Simulation summary

Calculations on Tl12CuIn13Se26 (R3) with DFT-r2SCAN yield a density of 7.08 g/cm³, an energy above competing phases of 40 meV/atom and a cohesive energy of 3.05 eV/atom.
With DFT-r2SCAN, we obtain for Ti₄CN₂ (Cmmm, #65) a formation energy of -1.50 eV per atom.